Relaxed structures from a DFT study of a Si vacancy near the interface of SiO2 on Si(111)

They can include metastable forms and reference structures, such as a clean host or a free molecule. Learned potentials proposed many of the starting structures, and made any amorphous part.

A periodic cell (H6O85Si181), relaxed in r2SCAN:
272
Lattice="11.5491 0 0 0 13.3358 0 -0.2515 0.7446 30.4363" pbc="T T T"
Si 9.474 10.285 0.234
Si 9.757 3.494 0.579
Si 0.09 7.061 0.645
Si 2.098 3.479 0.707
Si 5.644 10.428 0.687
Si 1.78 10.667 0.716
Si 5.886 3.659 0.845
Si 7.751 6.99 0.755
Si 3.787 7.101 0.752
Si 3.944 0.483 0.917
Si 11.44 9.374 1.318
Si 0.213 2.256 1.446
Si 1.936 5.815 1.429
Si 9.733 5.823 1.386
Si 7.63 9.303 1.388
Si 5.779 5.951 1.501
Si 3.695 9.398 1.503
Si 1.809 12.957 1.536
Si 8.152 0.161 1.584
Si 7.849 2.527 1.609
Si 5.892 12.589 1.6
Si 3.997 2.644 1.76
Si 11.416 9.344 3.699
Si 9.294 12.775 3.692
Si 11.514 2.582 3.801
Si 1.871 5.916 3.796
Si 9.609 5.935 3.764
Si 3.74 9.322 3.844
Si 7.612 9.323 3.771
Si 7.671 2.692 3.94
Si 5.71 5.988 3.853
Si 5.629 12.601 3.929
Si 1.786 12.682 3.853
Si 3.818 2.638 4.049
Si 11.314 11.598 4.443
Si 1.792 8.184 4.528
Si 9.539 8.18 4.54
Si 11.5 4.814 4.595
Si 7.652 4.916 4.634
Si 5.686 8.218 4.596
Si 1.851 1.52 4.724
Si 5.753 1.5 4.706
Si 9.565 1.548 4.683
Si 3.796 4.884 4.69
Si 3.679 11.525 4.665
Si 7.566 11.511 4.67
Si 1.82 8.16 6.902
Si 9.544 8.16 6.929
Si 11.394 11.523 6.859
Si 5.724 1.482 7.044
Si 9.563 1.496 7.024
Si 11.487 4.814 6.959
Si 3.783 4.85 7.024
Si 7.644 4.86 6.984
Si 5.695 8.179 6.963
Si 3.73 11.498 7.015
Si 7.608 11.479 7.012
Si 1.844 1.491 7.062
Si 11.467 7.044 7.731
Si 3.756 7.078 7.746
Si 1.766 10.381 7.695
Si 3.777 0.377 7.819
Si 7.641 0.361 7.8
Si 11.459 0.354 7.795
Si 1.853 3.724 7.789
Si 5.723 3.726 7.761
Si 9.554 3.727 7.762
Si 7.618 7.072 7.771
Si 5.668 10.385 7.78
Si 9.54 10.372 7.758
Si 7.631 0.334 10.146
Si 1.853 3.694 10.134
Si 5.73 3.694 10.107
Si 9.555 3.7 10.109
Si -0.066 7.024 10.101
Si 3.768 7.033 10.101
Si 7.622 7.037 10.138
Si 1.796 10.338 10.072
Si 5.688 10.357 10.137
Si 9.551 10.352 10.129
Si 11.454 0.325 10.153
Si 3.776 0.351 10.178
Si -0.086 2.568 10.883
Si 3.799 2.605 10.894
Si 7.646 2.56 10.894
Si 1.858 5.91 10.913
Si 5.683 5.905 10.903
Si 9.56 5.921 10.889
Si 11.449 9.222 10.947
Si 3.739 9.25 10.869
Si 7.624 9.256 10.925
Si 1.833 12.536 10.899
Si 5.705 12.566 10.951
Si 9.527 12.557 10.973
Si -0.078 2.542 13.228
Si 7.666 2.527 13.242
Si 3.819 2.599 13.24
Si 9.584 5.892 13.238
Si 3.751 9.216 13.217
Si 1.829 12.494 13.247
Si 1.878 5.877 13.275
Si 5.683 5.859 13.267
Si -0.106 9.187 13.329
Si 7.636 9.223 13.287
Si 5.708 12.54 13.316
Si 9.505 12.537 13.349
Si 1.888 1.424 13.847
Si 7.66 4.76 13.941
Si 5.72 1.459 14.027
Si -0.051 4.755 14.027
Si 5.687 8.101 13.955
Si 3.768 11.41 14.045
Si 9.576 1.44 14.119
Si 1.86 8.09 14.058
Si 9.505 8.064 14.146
Si 11.427 11.418 14.092
Si 3.767 4.779 14.188
Si 7.589 11.4 14.202
Si 1.931 1.365 16.131
Si 7.692 4.685 16.257
Si 5.685 8.053 16.277
Si 5.725 1.431 16.369
Si -0.013 4.732 16.378
Si 1.877 8.057 16.41
Si 3.744 11.364 16.394
Si 9.613 1.423 16.512
Si 9.465 7.958 16.546
Si 11.37 11.37 16.455
Si 3.771 4.739 16.637
Si 7.545 11.335 16.622
Si 3.805 13.608 17.037
Si 1.773 10.289 17.112
Si 0.076 13.629 17.073
Si 1.81 3.458 17.177
Si 5.809 3.653 17.168
Si 9.619 3.693 17.23
Si 7.433 6.799 17.198
Si -0.042 6.946 17.18
Si 7.617 13.644 17.163
Si 3.839 7.047 17.303
Si 5.551 10.154 17.305
Si 9.48 10.164 17.338
H 3.76 13.663 18.516
O 1.691 10.306 18.747
O 0.573 13.78 18.65
O 7.44 0.491 18.792
O 1.524 2.993 18.757
O 6.162 3.867 18.778
O 6.893 6.463 18.752
O 9.741 3.917 18.87
O 4.114 7.402 18.916
O 5.249 9.811 18.917
O 9.517 9.915 18.984
Si 0.178 6.832 19.509
Si 1.215 1.618 19.567
Si 6.581 5.149 19.688
H 1.221 5.849 19.887
Si 4.541 8.672 19.866
O 10.266 6.282 20.051
O 0.611 8.292 20.126
O 7.937 11.619 20.133
Si 9.551 4.822 20.211
Si 1.64 9.556 20.167
Si 8.035 13.229 20.152
O 2.563 1.083 20.284
O 9.568 13.691 20.324
Si 8.881 10.334 20.412
O 7.962 4.903 20.49
O 3.16 9.163 20.555
O 0.135 1.857 20.74
O 5.359 5.278 20.757
O 5.548 8.356 21.117
O 7.995 9.181 21.118
O 1.134 10.651 21.23
Si 10.634 0.84 21.433
O 10.053 10.696 21.443
O 7.206 13.804 21.374
O 10.204 4.134 21.498
O 4.772 1.428 21.615
Si 3.167 1.455 21.729
Si -0.115 11.255 22.036
O -0.156 12.87 22
O 2.653 2.939 22.146
Si 6.681 9.058 22.063
Si 6.068 0.878 22.399
Si 5.221 5.396 22.366
O 6.19 10.529 22.529
O 9.95 1.736 22.602
O 1.453 6.922 22.657
O 6.656 5.964 22.825
O 3.985 6.359 22.794
Si 10.373 3.293 22.853
O 2.642 13.75 22.867
H 0.737 7.42 23.059
O 5.098 4.017 23.213
O 0.341 3.337 23.339
O 5.616 12.951 23.272
O 6.711 1.996 23.363
Si 1.919 3.346 23.54
O 7.019 8.324 23.495
Si 2.594 6.312 23.633
O 0.024 10.75 23.552
Si 6.016 11.495 23.804
O 9.524 3.962 24.032
O 2.361 4.782 24.051
Si 6.989 6.83 24.135
Si 6.014 3.152 24.233
Si 2.273 0.675 24.433
O 2.324 2.268 24.674
O 7.365 11.564 24.704
O 8.393 6.276 24.759
O 4.832 11.033 24.79
O 0.772 13.537 24.753
Si 0.771 10.478 24.945
O 2.332 10.857 24.937
H 9.905 12.997 24.896
O 7.157 3.985 25.021
Si 8.616 4.69 25.122
O 2.55 7.065 25.07
O 5.815 6.563 25.248
O 0.712 8.897 25.223
O 5.046 2.491 25.346
O 3.333 13.232 25.369
Si 3.569 11.644 25.585
Si 11.137 12.928 25.675
O 0.042 11.407 26.047
Si 1.598 7.861 26.096
Si 7.568 11.938 26.264
O 7.561 13.553 26.426
O 9.27 4.548 26.598
Si 5.659 5.971 26.768
O 8.949 11.24 26.759
Si 4.892 2.853 26.918
O 0.487 7.015 26.948
O 5.325 4.414 27.02
O 10.96 13.732 27.055
O 2.579 8.588 27.157
O 6.418 11.344 27.214
O 3.802 11.439 27.177
O 8.035 8.797 27.287
O 7.097 6.249 27.447
O 10.607 9.183 27.449
O 3.375 2.696 27.458
O 4.458 6.757 27.48
Si 7.337 1.176 27.721
O 5.846 1.816 27.748
O 8.322 2.432 27.678
Si 9.173 9.914 27.652
O 10.861 2.887 27.931
Si 9.407 3.594 27.901
Si 10.969 7.684 27.98
Si 3.859 8.132 28.042
O 5.01 9.258 27.975
Si 5.094 10.87 27.979
O 9.57 6.872 28.123
Si 8.024 7.381 28.097
Si 11.25 1.359 28.302
O 1.282 1.412 28.62
Si 2.582 2.372 28.831
O 7.734 13.588 29.003
O 9.07 10.266 29.217
O 9.221 4.278 29.369
O 0.074 7.753 29.448
O 10.323 0.787 29.529
O 5.163 11.393 29.499
O 2.119 3.769 29.552
O 7.425 7.659 29.557
O 3.395 7.9 29.556
O 3.621 1.508 29.726
H 1.618 11.417 29.66
H 5.517 4.318 29.796
Si 8.952 13.396 30.11

A periodic cell (H6O85Si181, charge -2), relaxed in r2SCAN:
272
Lattice="11.5491 0 0 0 13.3358 0 -0.2515 0.7446 30.4363" pbc="T T T"
Si 9.489 10.286 0.263
Si 9.69 3.613 0.598
Si 1.992 3.465 0.725
Si 0.072 7.06 0.669
Si 1.875 10.54 0.726
Si 5.64 10.466 0.713
Si 7.709 7.027 0.772
Si 3.805 7.05 0.78
Si 3.918 0.438 0.927
Si 5.829 3.611 0.862
Si 11.461 9.363 1.329
Si 0.03 2.326 1.366
Si 1.925 5.8 1.424
Si 9.668 5.881 1.392
Si 7.613 9.328 1.39
Si 5.769 5.903 1.5
Si 3.748 9.32 1.512
Si 1.851 12.782 1.486
Si 8.185 0.182 1.6
Si 7.821 2.546 1.602
Si 5.907 12.633 1.593
Si 3.909 2.613 1.76
Si 11.479 2.6 3.732
Si 11.416 9.341 3.709
Si 9.32 12.754 3.68
Si 1.846 5.903 3.794
Si 9.589 5.941 3.772
Si 7.603 9.324 3.776
Si 1.805 12.644 3.806
Si 7.654 2.678 3.936
Si 5.694 5.971 3.855
Si 3.743 9.305 3.853
Si 5.624 12.599 3.921
Si 3.792 2.623 4.045
Si 11.334 11.594 4.449
Si 1.788 8.17 4.529
Si 9.533 8.183 4.541
Si 11.473 4.795 4.594
Si 7.638 4.903 4.635
Si 5.684 8.202 4.601
Si 1.812 1.501 4.655
Si 5.735 1.496 4.701
Si 9.563 1.539 4.66
Si 3.775 4.872 4.682
Si 3.678 11.512 4.67
Si 7.569 11.517 4.658
Si 1.82 8.154 6.904
Si 9.541 8.156 6.93
Si 11.409 11.508 6.859
Si 1.825 1.475 7.008
Si 5.712 1.472 7.037
Si 9.559 1.488 7.006
Si 3.774 4.84 7.017
Si 7.637 4.849 6.983
Si 11.476 4.816 6.952
Si 5.695 8.166 6.967
Si 3.743 11.478 7.017
Si 7.607 11.473 7.001
Si 11.467 7.042 7.732
Si 3.752 7.067 7.744
Si 1.775 10.372 7.703
Si 11.454 0.344 7.78
Si 3.761 0.368 7.797
Si 7.636 0.356 7.788
Si 1.841 3.704 7.765
Si 5.715 3.715 7.755
Si 9.551 3.716 7.756
Si 7.619 7.061 7.771
Si 5.676 10.371 7.786
Si 9.543 10.369 7.751
Si 7.63 0.325 10.135
Si 11.455 0.315 10.139
Si 1.853 3.68 10.116
Si 5.728 3.684 10.101
Si 9.556 3.689 10.103
Si -0.065 7.016 10.101
Si 3.77 7.021 10.098
Si 7.624 7.026 10.138
Si 1.803 10.322 10.074
Si 5.697 10.342 10.141
Si 9.554 10.342 10.122
Si 3.77 0.342 10.159
Si 7.647 2.55 10.885
Si -0.083 2.556 10.874
Si 3.8 2.593 10.882
Si 1.859 5.894 10.902
Si 5.685 5.893 10.898
Si 9.564 5.911 10.887
Si 3.747 9.238 10.871
Si 7.632 9.242 10.926
Si 11.451 9.21 10.944
Si 1.834 12.523 10.89
Si 5.702 12.556 10.937
Si 9.529 12.547 10.962
Si -0.07 2.53 13.22
Si 7.671 2.515 13.234
Si 3.824 2.588 13.229
Si 9.588 5.882 13.237
Si 3.761 9.2 13.216
Si 1.833 12.482 13.238
Si 5.689 5.847 13.263
Si 1.881 5.863 13.266
Si -0.1 9.175 13.327
Si 7.646 9.209 13.286
Si 5.708 12.529 13.303
Si 9.51 12.526 13.339
Si 1.896 1.41 13.838
Si 7.666 4.746 13.939
Si 5.727 1.447 14.016
Si -0.045 4.741 14.018
Si 5.698 8.087 13.952
Si 3.773 11.395 14.035
Si 9.584 1.427 14.107
Si 1.867 8.076 14.052
Si -0.116 11.406 14.084
Si 3.773 4.767 14.176
Si 9.514 8.051 14.15
Si 7.593 11.39 14.187
Si 1.943 1.355 16.123
Si 7.7 4.675 16.256
Si 5.697 8.04 16.273
Si 5.737 1.422 16.358
Si -0.006 4.718 16.369
Si 1.887 8.046 16.406
Si 3.751 11.351 16.386
Si 11.378 11.363 16.448
Si 9.626 1.412 16.5
Si 3.78 4.73 16.625
Si 9.475 7.95 16.552
Si 7.55 11.325 16.607
Si 3.819 13.597 17.03
Si 1.779 10.278 17.109
Si 0.089 13.621 17.066
Si 7.63 13.632 17.148
Si 1.821 3.45 17.164
Si 5.814 3.642 17.163
Si 9.627 3.679 17.225
Si 7.441 6.788 17.201
Si -0.031 6.931 17.175
Si 3.85 7.036 17.297
Si 5.559 10.143 17.296
Si 9.486 10.164 17.334
H 3.777 13.649 18.509
O 0.586 13.774 18.649
O 1.691 10.299 18.748
O 7.455 0.475 18.782
O 1.535 2.991 18.751
O 6.154 3.856 18.78
O 6.895 6.452 18.759
O 9.747 3.897 18.872
O 4.126 7.39 18.917
O 5.26 9.802 18.915
O 9.514 9.944 18.99
Si 0.181 6.813 19.501
Si 1.226 1.616 19.556
Si 6.577 5.136 19.688
H 1.217 5.83 19.901
Si 4.55 8.663 19.86
O 10.267 6.266 20.047
O 0.617 8.274 20.121
Si 9.55 4.806 20.206
Si 1.644 9.539 20.162
O 7.931 11.632 20.183
Si 8.044 13.241 20.152
O 2.576 1.091 20.282
O 9.584 13.685 20.317
Si 8.882 10.343 20.422
O 7.96 4.885 20.487
O 3.166 9.151 20.548
O 0.148 1.856 20.735
O 5.359 5.265 20.766
O 5.553 8.354 21.12
O 8 9.179 21.116
O 1.137 10.623 21.239
O 7.226 0.532 21.358
Si 10.652 0.833 21.424
O 10.195 4.123 21.502
O 10.058 10.688 21.456
O 4.783 1.452 21.61
Si 3.178 1.472 21.724
Si -0.105 11.246 22.041
O -0.134 12.861 21.98
O 2.657 2.956 22.139
Si 6.689 9.05 22.066
Si 6.079 0.895 22.391
Si 5.223 5.391 22.375
O 6.202 10.517 22.546
O 9.964 1.722 22.597
O 1.466 6.965 22.67
O 6.661 5.955 22.822
O 3.991 6.362 22.804
Si 10.372 3.282 22.855
O 2.662 13.767 22.862
H 0.779 7.497 23.078
O 5.094 4.017 23.23
O 5.633 12.943 23.228
O 0.343 3.334 23.329
O 6.702 1.996 23.385
Si 1.92 3.359 23.533
O 7.037 8.31 23.491
Si 2.598 6.333 23.645
O 0.031 10.76 23.562
Si 6.026 11.502 23.807
O 9.524 3.938 24.041
O 2.343 4.801 24.04
Si 7.001 6.817 24.136
Si 6.008 3.153 24.258
Si 2.282 0.689 24.428
O 2.332 2.283 24.666
O 8.408 6.262 24.748
O 7.366 11.588 24.715
O 0.779 13.546 24.72
O 4.832 11.056 24.784
O 2.337 10.881 24.94
H 9.915 12.995 24.861
O 7.16 3.986 25.026
Si 0.776 10.502 24.963
Si 8.624 4.679 25.135
O 2.548 7.076 25.084
O 5.824 6.556 25.241
O 0.726 8.92 25.235
O 5.042 2.499 25.372
O 3.341 13.251 25.367
Si 3.576 11.663 25.594
Si 11.138 12.963 25.658
Si 1.599 7.877 26.118
O 0.05 11.446 26.053
Si 7.565 11.954 26.283
O 7.553 13.568 26.443
O 9.273 4.544 26.606
Si 5.666 5.985 26.775
O 8.948 11.256 26.767
Si 4.89 2.865 26.95
O 5.337 4.427 27.024
O 0.481 7.034 26.955
O 10.946 13.825 26.991
O 2.582 8.599 27.176
O 6.409 11.348 27.215
O 3.806 11.456 27.18
O 8.033 8.819 27.295
O 7.104 6.275 27.44
O 10.607 9.201 27.444
O 3.375 2.722 27.482
O 4.461 6.781 27.46
O 8.313 2.447 27.693
Si 9.174 9.931 27.67
Si 7.338 1.184 27.754
O 5.844 1.822 27.768
Si 9.382 3.622 27.945
O 10.836 2.918 28.002
Si 10.965 7.705 27.997
O 5 9.276 27.993
Si 5.09 10.888 28.005
O 9.564 6.896 28.12
Si 8.018 7.405 28.115
Si 3.86 8.139 28.069
Si 11.243 1.379 28.304
O 1.283 1.416 28.566
Si 2.566 2.379 28.854
O 7.735 13.585 29.019
O 9.08 10.275 29.23
O 9.143 4.352 29.368
O 10.329 0.723 29.482
O 0.063 7.771 29.46
O 5.158 11.423 29.511
O 2.084 3.767 29.565
O 7.403 7.682 29.562
O 3.407 7.872 29.571
O 3.605 1.506 29.733
H 1.692 11.261 29.667
H 5.472 4.291 29.809
Si 8.964 13.389 30.133

A periodic cell (H6O85Si181, charge +2), relaxed in HSE06:
272
Lattice="11.5491 0 0 0 13.3358 0 -0.2515 0.7446 30.4363" pbc="T T T"
Si 9.563 3.653 0.538
Si 9.49 9.657 0.536
Si 7.137 0.469 0.582
Si 1.937 3.433 0.716
Si 0.035 6.867 0.667
Si 3.729 6.941 0.714
Si 1.855 10.314 0.679
Si 5.522 10.353 0.676
Si 3.694 0.426 0.848
Si 5.638 3.603 0.789
Si 7.656 6.899 0.793
Si 11.244 0.204 1.057
Si 7.669 2.571 1.447
Si 11.432 2.517 1.485
Si 1.896 5.708 1.482
Si 5.679 5.849 1.51
Si 9.618 5.827 1.479
Si 0.008 9.114 1.468
Si 3.713 9.152 1.545
Si 7.447 9.187 1.481
Si 1.791 12.506 1.521
Si 5.554 12.489 1.611
Si 3.802 2.538 1.788
Si 9.773 12.651 3.441
Si 7.683 2.52 3.824
Si -0.029 2.591 3.846
Si 1.904 5.834 3.841
Si 9.619 5.852 3.835
Si 7.652 9.239 3.827
Si 11.497 9.202 3.825
Si 5.736 5.883 3.859
Si 3.803 9.207 3.883
Si 1.939 12.537 3.864
Si 5.763 12.557 3.924
Si 3.82 2.56 4.068
Si 7.81 11.51 4.448
Si -0.035 11.456 4.545
Si 9.624 1.405 4.558
Si 7.674 4.757 4.595
Si 1.873 8.072 4.604
Si 5.739 8.108 4.641
Si 9.572 8.086 4.594
Si 1.862 1.421 4.672
Si 5.771 1.436 4.692
Si -0.018 4.778 4.666
Si 3.825 4.8 4.714
Si 3.839 11.422 4.678
Si 9.602 1.398 6.937
Si -0.048 11.431 6.923
Si 7.738 11.451 6.867
Si 1.875 1.41 7.023
Si 5.77 1.414 7.03
Si -0.024 4.758 7.005
Si 3.826 4.775 7.042
Si 7.678 4.755 6.955
Si 1.883 8.076 6.96
Si 5.75 8.097 6.989
Si 9.585 8.089 6.966
Si 3.824 11.422 7.018
Si 9.592 3.628 7.724
Si 1.869 10.302 7.724
Si 5.794 10.337 7.713
Si 9.601 10.314 7.744
Si -0.051 0.289 7.776
Si 3.82 0.312 7.792
Si 7.695 0.291 7.756
Si 1.894 3.642 7.781
Si 5.763 3.649 7.763
Si -0.037 6.983 7.765
Si 3.815 6.999 7.776
Si 7.666 6.972 7.765
Si -0.055 0.281 10.135
Si 7.68 0.279 10.11
Si 1.897 3.636 10.126
Si 5.772 3.638 10.105
Si 9.593 3.631 10.079
Si -0.021 6.975 10.12
Si 3.821 6.978 10.119
Si 7.668 6.969 10.13
Si 1.866 10.286 10.084
Si 5.775 10.319 10.086
Si 9.6 10.308 10.116
Si 3.82 0.305 10.154
Si 3.82 9.211 10.841
Si -0.046 2.52 10.869
Si 7.688 2.502 10.872
Si 3.842 2.554 10.885
Si 5.732 5.848 10.903
Si 1.904 5.856 10.908
Si 9.605 5.856 10.872
Si -0.046 9.182 10.935
Si 7.681 9.199 10.901
Si 1.878 12.495 10.877
Si 5.753 12.522 10.918
Si 9.571 12.513 10.952
Si -0.042 2.515 13.212
Si 7.701 2.49 13.22
Si 3.856 2.572 13.23
Si 9.623 5.855 13.222
Si 3.808 9.195 13.19
Si 1.867 12.469 13.225
Si 1.918 5.846 13.267
Si 5.724 5.827 13.262
Si -0.06 9.163 13.312
Si 7.681 9.193 13.262
Si 5.746 12.516 13.286
Si 9.543 12.512 13.325
Si 1.923 1.398 13.825
Si 7.699 4.723 13.917
Si 5.732 8.076 13.929
Si 5.755 1.431 14.009
Si -0.012 4.727 14.014
Si 1.911 8.068 14.029
Si 3.808 11.389 14.018
Si 9.612 1.414 14.095
Si 9.551 8.037 14.117
Si -0.085 11.396 14.065
Si 3.806 4.755 14.178
Si 7.626 11.377 14.165
Si 1.962 1.363 16.109
Si 7.724 4.679 16.228
Si 5.723 8.062 16.247
Si 5.751 1.433 16.353
Si 0.023 4.729 16.363
Si 1.92 8.06 16.385
Si 3.771 11.367 16.368
Si 11.397 11.375 16.425
Si 9.642 1.426 16.483
Si 9.51 7.961 16.513
Si 3.804 4.75 16.623
Si 7.573 11.343 16.578
Si 0.102 13.636 17.044
Si 3.831 13.61 17.019
Si 5.836 3.663 17.147
Si 7.478 6.808 17.138
Si 0 6.947 17.149
Si 1.797 10.294 17.083
Si 7.647 13.651 17.134
Si 1.851 3.457 17.153
Si 9.648 3.698 17.205
Si 3.886 7.069 17.295
Si 5.586 10.169 17.267
Si 9.501 10.175 17.302
H 3.766 13.666 18.499
O 0.575 0.46 18.624
O 1.58 2.981 18.727
O 6.941 6.488 18.689
O 1.69 10.319 18.713
O 7.47 0.508 18.756
O 6.176 3.903 18.753
O 9.752 3.933 18.84
O 4.173 7.457 18.897
O 5.295 9.853 18.88
O 9.507 9.956 18.948
Si 1.214 1.627 19.545
Si 0.222 6.838 19.48
Si 6.608 5.196 19.638
H 1.271 5.86 19.846
Si 4.581 8.736 19.846
O 10.317 6.28 20.024
O 0.653 8.298 20.095
Si 1.66 9.576 20.137
O 7.953 11.67 20.128
Si 8.01 13.277 20.148
Si 9.567 4.84 20.177
O 2.519 1.073 20.324
O 7.979 4.95 20.447
Si 8.899 10.387 20.382
O 9.518 13.774 20.379
O 3.188 9.213 20.511
O 0.112 1.909 20.687
O 5.382 5.383 20.693
O 5.567 8.488 21.135
O 8.019 9.25 21.113
O 1.154 10.659 21.213
O 7.106 13.837 21.324
Si 10.648 0.89 21.424
O 10.085 10.739 21.395
O 10.173 4.144 21.48
O 4.683 1.422 21.679
Si 3.083 1.457 21.779
O -0.124 12.911 21.938
Si -0.09 11.299 21.991
Si 6.728 9.14 22.079
O 2.599 2.95 22.187
Si 5.234 5.476 22.296
Si 6.014 0.896 22.397
O 10.051 1.77 22.649
O 1.449 6.833 22.591
O 6.301 10.592 22.661
Si 10.388 3.35 22.848
O 6.667 6.021 22.784
O 3.995 6.419 22.769
H 0.652 7.223 22.948
O 2.517 13.788 22.935
O 5.122 4.07 23.088
O 5.602 12.986 23.308
O 6.669 2.012 23.361
O 0.334 3.549 23.359
O 7.101 8.363 23.48
O 0.019 10.842 23.527
Si 1.903 3.418 23.573
Si 2.604 6.335 23.603
Si 6.028 11.571 23.9
O 9.484 3.966 24.016
O 2.462 4.813 24.095
Si 7.017 6.872 24.09
Si 5.973 3.216 24.154
Si 2.177 0.733 24.501
O 2.22 2.325 24.721
O 8.384 6.281 24.763
O 4.807 11.095 24.839
Si 0.716 10.544 24.929
O 7.313 11.77 24.89
O 0.695 13.619 24.936
O 7.11 4.016 24.987
O 2.482 7.149 25.01
O 2.28 10.913 24.969
Si 8.58 4.688 25.097
H 9.816 13.13 25.075
O 5.814 6.662 25.183
O 0.628 8.968 25.225
O 4.925 2.642 25.252
O 3.273 13.29 25.404
Si 3.521 11.705 25.595
Si 11.061 12.964 25.82
Si 1.533 7.922 26.048
O -0.05 11.416 26.051
Si 7.518 11.999 26.467
O 9.221 4.491 26.582
Si 5.622 6.092 26.687
Si 4.772 3.029 26.805
O 5.294 4.543 26.949
O 0.434 7.071 26.919
O 8.922 11.315 26.915
O 7.524 13.559 26.9
O 2.489 8.626 27.157
O 3.745 11.484 27.193
O 6.372 11.29 27.328
O 10.879 13.621 27.293
O 3.284 2.91 27.426
O 7.029 6.392 27.416
O 4.39 6.834 27.379
O 8.03 8.936 27.492
O 5.658 1.978 27.664
O 10.61 9.255 27.658
Si 9.197 10.018 27.808
Si 7.106 1.371 27.938
O 8.158 2.554 27.908
Si 9.338 3.631 27.937
O 10.724 2.815 28.05
O 9.53 6.905 28.027
Si 10.943 7.69 27.989
Si 3.75 8.136 28.031
Si 4.993 10.878 28.009
Si 8.005 7.434 28.11
O 4.881 9.278 28.085
Si 11.259 1.338 28.43
O 1.307 1.471 28.52
Si 2.541 2.471 28.777
O 9.215 4.467 29.333
O 9.132 10.507 29.383
O 7.106 0.796 29.486
O 0.004 7.608 29.482
O 3.299 7.774 29.532
O 5.043 11.421 29.531
O 2.009 3.8 29.572
O 7.468 7.607 29.611
H 1.633 11.055 29.627
O 3.555 1.582 29.696
H 5.285 4.301 29.742
O 10.647 0.808 29.871
